Calculated properties

monoclinic GeC<sub>3</sub>Si<sub>6</sub> (space group #8) by DFT (PBEsol) → density of states within about 0.2 eV of the Fermi level 0.127 states/eV per atom
SrSnP (space group P4/nmm) by r2SCAN meta-GGA → density of states within about 0.2 eV of the Fermi level 0.263 states/eV per atom
rhombohedral InGaAsSb (space group #160) by PBE+D3(BJ) → density of states within about 0.2 eV of the Fermi level 0.090 states/eV per atom
CuTe (space group P63/mmc) by r2SCAN+D3(BJ) → density of states within about 0.2 eV of the Fermi level 0.461 states/eV per atom, mean Fermi velocity 7.711 10⁵ m/s